DFT results

compound; symmetry; system; functional; remark; result
niobium (Nb); -; substitutional Mn dopant, 1 out of 54; DFT-r2SCAN; doubtful; substitutional energy 0.4 eV
YZr2N3; P-3m1; (11-20) surface, 9.8 Å film; DFT-PBEsol; -; surface formation energy 2.7 J m⁻²